Computed values

When an O atom (bonded to 1 Al at 1.74 Å and 2 Hf at 2.07 to 2.12 Å; 2.3 Å from the defect's centre; 0.5 Å into the amorphous Al2O3 from the interface) at an O vacancy (charge 0; 1.9 Å into the amorphous Al2O3 from the interface) in a stack of amorphous HfO2 on an amorphous Al2O3 substrate is calculated with hybrid DFT (HSE06) (remark: one small model of the interface), the ground-state IAO charge of O is -0.81 e.
We ran hybrid DFT (HSE06) on an O atom (bonded to 2 Si at 1.64 to 1.66 Å with an angle of 141°; 4.2 Å from the defect's centre; 0.1 Å into the Si from the interface) at a Si dangling bond (backed by three Si) (charge -1; 0.3 Å into the Si from the interface) in a stack of Si(001)–HfSiO4 interface (remark: one small model of the interface) and found that its ground-state IAO charge of O is -0.90 e.
When an O atom (bonded to 2 Si at 1.58 to 1.60 Å with an angle of 134°; 0.3 Å into the amorphous Al2O3 from the SiO2/Al2O3 interface nearest the channel's upper face) in a stack of Al2O3/SiO2 gate stack on Si(001) is calculated with hybrid DFT (HSE06) (remark: one small model of the interface), the ground-state IAO charge of O is -0.90 e.
We ran hybrid DFT (HSE06) on an added O atom (bonded to 1 Si at 1.59 Å and 1 Hf at 2.06 Å with an angle of 98°; 0.6 Å into the amorphous SiO2 from the interface) at interstitial O (charge -2; 0.6 Å into the amorphous SiO2 from the interface) in a stack of HfO2 (orthorhombic, (100) orientation) on SiO2 (amorphous) (remark: one small model of the interface) and found that its ground-state IAO charge of O is -0.89 e.
We ran hybrid DFT (HSE06) on an O atom (bonded to 4 Al at 1.82 to 2.12 Å; 3.9 Å into the amorphous Al2O3 from the interface) in a stack of amorphous ZrO2 on amorphous Al2O3 (remark: one small model of the interface) and found that its ground-state IAO charge of O is -0.86 e.
When an O atom (bonded to 2 Al at 1.77 to 1.94 Å, 1 Zr at 2.13 Å and 1 Hf at 2.33 Å; 0.1 Å into the amorphous Al2O3 from the interface) in a stack of orthorhombic Hf0.5Zr0.5O2(100) on amorphous Al2O3 is calculated with hybrid DFT (HSE06) (remark: one small model of the interface; the alloy is an ordered stand-in), the ground-state IAO charge of O is -0.85 e.
We ran hybrid DFT (HSE06) on an O atom (bonded to 2 Si at 1.64 Å with an angle of 133°; 2.3 Å from the defect's centre; 0.4 Å into the amorphous SiO2 from the interface) at a regular Si-Si bond (charge 0; 1.4 Å into the Si0.75Ge0.25 from the interface) in a stack of SiO2 on strained Si0.75Ge0.25(001) lattice-matched in plane to Si (remark: one small model of the interface; the alloy is an ordered stand-in; atoms move off their sites) and found that its ground-state IAO charge of O is -0.89 e.
We ran hybrid DFT (HSE06) on an O atom (bonded to 4 Al at 1.85 to 1.98 Å; 4.0 Å from the defect's centre; 1.1 Å into the amorphous Al2O3 from the interface) at an O vacancy (charge +2; 5.1 Å into the amorphous Al2O3 from the interface) in a stack of amorphous Al2O3 on an amorphous InGaZnO4 substrate (remark: one small model of the interface; includes a wider rearrangement of the stack) and found that its ground-state IAO charge of O is -0.86 e.
When an O atom (bonded to 2 Si at 1.61 to 1.62 Å with an angle of 150°; 2.3 Å from the defect's centre; 6.5 Å into the amorphous SiO2 from the interface) at an O vacancy (charge +1; spin moment 1 μB; 5.9 Å into the amorphous SiO2 from the interface) in a stack of amorphous Al2O3 on an amorphous SiO2 substrate is calculated with hybrid DFT (HSE06) (remark: one small model of the interface), the ground-state IAO charge of O is -0.91 e.
We ran hybrid DFT (HSE06) on an O atom (bonded to 2 In at 2.08 to 2.14 Å and 2 Hf at 2.21 to 2.33 Å; 1.0 Å into the amorphous HfO2 from the interface) in a stack of amorphous HfO2 on amorphous In2O3 (remark: one small model of the interface) and found that its ground-state IAO charge of O is -0.80 e.
When an O atom (bonded to 2 Ge at 1.75 to 1.79 Å with an angle of 135°; 0.6 Å into the amorphous GeO2 from the interface) in a stack of Ge(111)–GeO2 interface is calculated with hybrid DFT (HSE06) (remark: one small model of the interface), the ground-state IAO charge of O is -0.84 e.
We ran hybrid DFT (HSE06) on an O atom (bonded to 2 Al at 1.67 to 1.69 Å with an angle of 123°; 6.3 Å into the amorphous Al2O3 from the interface) in a stack of Ge(001)–Al2O3 interface (remark: one small model of the interface) and found that its ground-state IAO charge of O is -0.93 e.
When an O atom (bonded to 2 Si at 1.63 Å with an angle of 134°; 2.9 Å into the amorphous SiO2 from the Si0.75Ge0.25/SiO2 interface at the channel's upper face) in a stack of HfO2/SiO2/Si0.75Ge0.25(001) (channel strained to Si) is calculated with hybrid DFT (HSE06) (remark: one small model of the interface; the alloy is an ordered stand-in), the ground-state IAO charge of O is -0.92 e.
We ran hybrid DFT (HSE06) on an O atom (bonded to 2 Si at 1.62 to 1.64 Å with an angle of 140°; 2.6 Å from the defect's centre; 5.1 Å into the amorphous SiO2 from the interface) at an O vacancy (charge 0; 5.6 Å into the amorphous SiO2 from the interface) in a stack of SiO2 on Si(111) (remark: one small model of the interface) and found that its ground-state IAO charge of O is -0.91 e.
We ran hybrid DFT (HSE06) on an O atom (bonded to 3 Zn at 1.91 to 2.06 Å and 1 In at 2.15 Å; 4.7 Å from the defect's centre; 2.8 Å into the amorphous InGaZn4O7 from the interface) at Si on Zn's site with added H (charge +1; 2.6 Å into the amorphous InGaZn4O7 from the interface) in a stack of amorphous Al2O3 on amorphous InGaZn4O7 (remark: one small model of the interface; includes a wider rearrangement of the stack) and found that its ground-state IAO charge of O is -1.24 e.
When an O atom (bonded to 2 Si at 1.64 to 1.65 Å with an angle of 167°; 2.6 Å into the amorphous SiO2 from the Si/SiO2 interface at the channel's lower face) in a stack of ZrO2/SiO2 gate stack on Si(001) is calculated with hybrid DFT (HSE06) (remark: one small model of the interface), the ground-state IAO charge of O is -0.92 e.
When an O atom (bonded to 1 Hf at 1.92 Å and 2 La at 2.28 to 2.33 Å; 0.9 Å into the amorphous HfO2 from the interface) in a stack of amorphous La2O3 on an amorphous HfO2 substrate is calculated with hybrid DFT (HSE06) (remark: one small model of the interface), the ground-state IAO charge of O is -0.66 e.
When an O atom (bonded to 3 Hf at 2.08 to 2.15 Å; 4.7 Å into the amorphous HfO2 from the interface) in a stack of HfO2 on GaAs(110) is calculated with hybrid DFT (HSE06) (remark: one small model of the interface), the ground-state IAO charge of O is -0.79 e.
We ran hybrid DFT (HSE06) on an O atom (bonded to 2 Si at 1.63 Å with an angle of 131°; 4.9 Å from the defect's centre; 5.5 Å into the amorphous SiO2 from the interface) at an O vacancy (charge 0; 3.0 Å into the amorphous SiO2 from the interface) in a stack of amorphous SiO2 on amorphous InGaZnO4 (remark: one small model of the interface) and found that its ground-state IAO charge of O is -0.92 e.
We ran hybrid DFT (HSE06) on an O atom (bonded to 3 Hf at 2.10 to 2.21 Å; 5.5 Å into the amorphous HfO2 from the interface) in a stack of HfO2 on InP(001) (In-term.) (remark: one small model of the interface) and found that its ground-state IAO charge of O is -0.83 e.
When an O atom (bonded to 3 Si at 1.81 to 1.85 Å; 4.5 Å from the defect's centre; 0.5 Å into the amorphous SiO2 from the interface) at an O vacancy (charge +1; spin moment 1 μB; 0.6 Å into the amorphous SiO2 from the interface) in a stack of SiO2 on (11-20) 4H-SiC is calculated with hybrid DFT (HSE06) (remark: one small model of the interface), the ground-state IAO charge of O is -0.80 e.
When an O atom (bonded to 1 H at 1.02 Å and 2 In at 2.09 to 2.29 Å; bonded to the added H; 0.9 Å into the amorphous In3GaZn2O8 from the interface) at an O vacancy with added 2 H (charge +4; 2.0 Å into the amorphous In3GaZn2O8 from the interface) in a stack of amorphous Al2O3 on amorphous In3GaZn2O8 is calculated with hybrid DFT (HSE06) (remark: one small model of the interface; includes a wider rearrangement of the stack; the passivant doesn't stay bonded at the defect), the ground-state IAO charge of O is -0.73 e.